Computed values

In vacancy close to the interface between Al$_2$O$_3$ and the In-terminated InP(001) surface, 3.5 Å into the InP from interface 1, the upper cation-terminated (001) face of InP against Al2O3, at a site bonded to 4 P by r2SCAN (remark: one site in one model; includes a wider rearrangement of the stack; the same calculation in HSE06 missed its lab check) => effective correlation energy U (charge -2) -0.59 eV
O interstitial near where Al$_2$O$_3$ meets the (0001) face of Al$_{0.25}$Ga$_{0.75}$N, 3.8 Å into the amorphous Al2O3 from interface 1, the Ga face, (0001), of Al0.25Ga0.75N against Al2O3, bonded to 2 Al + 1 O at charge 0, bonded to 3 Al at charge -2 by HSE06 (remark: one site in one model; this method missed its lab check) => effective correlation energy U (charge -1) -0.34 eV
Si vacancy near the interface of nitrided SiO2 on Si0.75Ge0.25(110) strained to Si, 2.7 Å into the Si0.75Ge0.25 from interface 1, at a site bonded to 2 Ge + 2 Si by HSE06 (remark: one site in one model; a nearby site is lower; a lower state of another sort isn't counted; the defect moves or rebonds away from this site; includes a wider rearrangement of the stack; its rebonding leaves an atom further out short of a bond; not converged with the cell's size; this method missed its lab check) => effective correlation energy U (charge +1) 0.37 eV, effective correlation energy U (charge 0) 0.59 eV
Ga vacancy near the Al$_2$SiO$_5$/GaN(0001) interface, 1.5 Å into the GaN from interface 2, the N face, (000-1), of GaN against Al2SiO5, at a site bonded to 4 N by HSE06 (remark: one site in one model; the defect moves or rebonds away from this site; this method missed its lab check) => effective correlation energy U (charge +1) 0.44 eV, effective correlation energy U (charge 0) -0.84 eV
interstitial C near the interface of SiO2 on the polar faces of 4H-SiC (model 3), 5.4 Å into the 4H-SiC from interface 2, the C face, (000-1), of 4H-SiC against SiO2, bonded to 1 C + 2 Si at charge +2, bonded to 4 Si at charge -2 by r2SCAN (remark: one site in one model; the defect moves or rebonds away from this site; its depth differs with its charge; the same calculation in HSE06 missed its lab check) => effective correlation energy U (charge -1) 0.24 eV
near-interface W vacancy in the amorphous HfO$_2$/monolayer WSe$_2$ stack, 3.2 Å into the monolayer WSe2 from interface 2, at a site bonded to 6 Se by r2SCAN+rVV10 (remark: one site in one model; the carrier is trapped on other atoms nearby; a broken-symmetry spin state; the same calculation in HSE06 missed its lab check) => effective correlation energy U (charge -1) 0.40 eV
O vacancy close to the Si(001)/Si$_2$N$_2$O interface, 1.9 Å into the amorphous Si2N2O from interface 1, at a site bonded to 2 Si by r2SCAN (remark: one site in one model; the same calculation in HSE06 missed its lab check) => effective correlation energy U (charge +1) -2.37 eV
O_i near the a-HfO$_2$/a-InGaZnO$_4$ interface, 0.8 Å into the amorphous HfO2 from interface 2, bonded to 1 Hf + 1 In + 1 O at charge 0, bonded to 3 Hf + 1 In at charge -2 by TASK (remark: one site in one model; not converged with the cell's size; the same calculation in HSE06 missed its lab check) => effective correlation energy U (charge -1) -0.07 eV
interstitial H near the HfO$_2$/Si(001) interface, 0.2 Å into the Si from interface 1, the upper (001) face of Si against HfO2, bonded to 1 O at charge +1, bonded to 2 Hf at charge -1 by HISS (remark: one site in one model; its rebonding leaves an atom further out short of a bond; its depth differs with its charge; the same calculation in HSE06 missed its lab check) => effective correlation energy U (charge 0) -2.60 eV
interstitial O near the interface of amorphous Al2O3 on amorphous InGa3Zn2O8, 6.9 Å into the amorphous InGa3Zn2O8 from interface 2, bonded to 2 O at charge +2, bonded to 1 Ga + 2 In at charge -2 by HISS (remark: one site in one model; the same calculation in HSE06 missed its lab check) => effective correlation energy U (charge +1) 0.32 eV
Ga_Si near the Si$_3$N$_4$/Al$_{0.25}$Ga$_{0.75}$N polar-face interfaces, 1.9 Å into the amorphous Si3N4 from interface 1, the metal face, (0001), of Al0.25Ga0.75N against Si3N4, at a site bonded to 4 N by r2SCAN (remark: one site in one model; includes a wider rearrangement of the stack; involves a charge at which the stack's own anions bond to each other; the defect moves or rebonds away from this site; the same calculation in HSE06 missed its lab check) => effective correlation energy U (charge 0) -0.50 eV
interstitial O near the interface of amorphous HfO2 on amorphous InGaZn4O7, 0.1 Å into the amorphous InGaZn4O7 from interface 2, bonded to 2 O at charge +2, bonded to 1 Ga + 1 Hf + 1 Zn at charge -2 by HISS (remark: one site in one model; the same calculation in HSE06 missed its lab check) => effective correlation energy U (charge +1) 1.21 eV, effective correlation energy U (charge 0) 0.89 eV